Compound & Symmetry & System & Functional & Remark & Result \\
\hline
beta-Si$_{3}$N$_{4}$ & - & C atom occupying a N lattice site adjacent to a B atom occupying a Si lattice site ($\mathrm{C_{N}}$–$\mathrm{B_{Si}}$), charge +2, C1 symmetry, atom: the defect's B, with 3 N as neighbours & r2SCAN & - & on-site force constant along the stiffest axis (all other atoms fixed) 39.9 eV/Å²; intermediate principal value of the onsite force-constant tensor Φ$_{ii}$ (all other atoms clamped) 33.6 eV/Å²; lowest eigenvalue of the single-atom Hessian (all other atoms frozen) 14.2 eV/Å² \\
clean W(110) surface & - & Hf(NO3)4 adsorbed on a full inhibitor layer of (dimethylamino)trimethylsilane (bound by SiMe3(NMe2) → SiC5H14N* + ½ H2; 2.0 per nm²), surface cell area 1.48 nm² & transition-state theory on r2SCAN+rVV10 & not checked against measurements; the adsorbed precursor is ionized, so this holds only at about one per cell; with estimated vibrations & k$_{B}$ T² d ln k$_{des}$/dT for molecular desorption at 250 °C 0.99 eV; log10 of the frequency factor for molecular desorption in s⁻¹ at 250 °C 17.7; common logarithm of k$_{des}$ in s⁻¹ for the molecularly adsorbed species leaving intact at 150 °C 5.8; common logarithm of k$_{des}$ in s⁻¹ for the molecularly adsorbed species leaving intact at 250 °C 8.1; common logarithm of k$_{des}$ in s⁻¹ for the molecularly adsorbed species leaving intact at 350 °C 9.6 \\
wurtzite AlN & P63mc & Si on N's site, net spin 0 μB at charge +5 and 1 μB at charge +4, in a metastable form at charge +4 & r2SCAN & the same atoms are lower as another defect; it has rearranged away from the named sites; one charge is never the lowest (negative U); an unsure charge correction; the carrier changes its orbital on the way; one vibration describes it poorly; such barriers missed their lab check, and real ones can be far lower & ΔE$_{b}$ for e⁻ capture (Marcus), initial charge state +5 0.49 eV; classical hole capture barrier at charge +4 from the configuration coordinate diagram 0.17 eV; hole capture barrier from Marcus theory (initial charge state +4) 0.02 eV \\
gas-phase reaction CH3C(CH3)NH → CH3CNH + CH3 & - & - & a collision-limit estimate on ωB97M(2)//PBE0-D3(BJ) with Lindemann falloff & not checked against measurements & log₁₀ k$_{ub}$ (s⁻¹), upper bound at T = 300 °C and p(N$_{2}$) = 100 Pa -15.4 \\
α-cristobalite SiO2(101) with 4.9 single silanols per nm² & - & Hf atom (in C12H34HfN4; bonded to 4 N, and to O of the surface) of reacted Hf(NEtMe)4 (turned into C12H34HfN4 (with H2 from the slab, on O)), coverage 0.61 per nm² & HSE06 ΔSCF on r2SCAN+rVV10 geometries & its lab check passed, but had no case like this; its calibration, in a metal, may not carry over; other products may be lower; less sure for a transition metal in a compound & Hf 4f7/2 core-electron binding energy (CEBE) from the adsorbate-free substrate's vacuum level on a scale anchored to one measured line 21.92 eV \\
amorphous In-Ga-Zn oxide (In:Ga:Zn = 2:1:1) & - & O atom (bonded to 4 In; 2.41 Å from the defect) at an O vacancy (charge +2; the missing O was bonded to 3 In and 1 Zn; nearest metals In at 2.2 Å, In at 2.2 Å, In at 2.4 Å, Zn at 2.9 Å and In at 3.6 Å) & r2SCAN & such values missed their lab check; a learned potential made the glass; includes a lasting rearrangement of the glass & ¹⁷O QCC (C_Q) 3.95 MHz; EFG asymmetry parameter η 0.68 \\
peroxy linkage formed by self-trapped holes (charge state +2) in an amorphous oxide of In and Ga in the atomic ratio 1:2 & - & residing within a few Å of an O atom with states at the top of the valence band, original first shell: 1 Ga at 1.95 Å, 2 In at 2.14 and 2.23 Å & r2SCAN & a learned potential made the glass; not checked against measurements, and a related check on crystals missed; a single hole may be bound too weakly; one site in one model & effective two-electron correlation energy (U_eff) -0.08 eV \\
am-InGaZnO$_{4}$ & - & In atom (neighbours O at 2.08, 2.09, 2.13, 2.20 and 2.27 Å; nearest metal Zn at 3.11 Å; 2.35 Å from the defect) at an O vacancy (charge +2; the missing O was bonded to 3 In and 1 Zn; nearest metals In at 2.2 Å, In at 2.4 Å, Zn at 2.5 Å, In at 2.5 Å and Zn at 3.1 Å) & LAK on r2SCAN geometries & such values missed their lab check, which had only other elements; a learned potential made the glass & ¹¹⁵In quadrupole coupling C_Q (eQV_zz/h) 191 MHz; EFG asymmetry parameter η 0.13 \\
reaction Ru(Cp)* → Ru* + (Cp)* on Ru(0001) & - & - & harmonic transition-state theory on RPBE//rev-vdW-DF2 & DFT didn't follow the whole path & log10 k$_{fwd}$ (s⁻¹) at 200 °C -4.3; log10 k$_{fwd}$ (s⁻¹) at 300 °C -1.6; log10 k$_{fwd}$ (s⁻¹) at 400 °C 0.3; lg(k$_{rev}$/s⁻¹) at 300 °C, site-normalised, unit coverages 3.9 \\
diamond cubic Si & Fd-3m & interstitial Rh, net spin 1 μB at charge 0 and 0 μB at charge -1 & r2SCAN & such values missed their lab check & FWHM at 0 K of the luminescence from hole capture by a centre of charge -1 0.08 eV \\
otherwise chlorine-terminated Ge(001) 2x1 surface & - & reaction SiH2Cl2(g) → SiHCl2* + H* (dissociative adsorption) at the two atoms of one dimer (bare Ge and bare Ge), 2.56 nm² supercell & r2SCAN+rVV10 & this method missed its lab check on barriers & surface reaction barrier from the adsorbed reactant, E$_{act}$ 0.79 eV; TS energy vs. separated reactants 0.07 eV; reverse reaction barrier 1.74 eV; maximum uphill energy along the reaction pathway, from any state to any later one 0.79 eV \\
amorphous mixed oxide of indium, gallium and zinc in the atomic proportions 1:2:1 & - & Ga atom (with a share of the trapped electrons; neighbours O at 1.88, 2.01 and 2.04 Å; nearest metal Ga at 2.52 Å; 1.55 Å from the defect) at an O vacancy (charge 0; the missing O was bonded to 3 Ga; nearest metals Ga at 1.5 Å, Ga at 1.7 Å, Ga at 2.6 Å, Ga at 3.4 Å and Zn at 3.4 Å) & LAK ΔSCF on r2SCAN geometries & not checked against measurements; a learned potential made the glass & Ga 2p binding energy relative to the average for gallium in the defect-free film 0.03 eV \\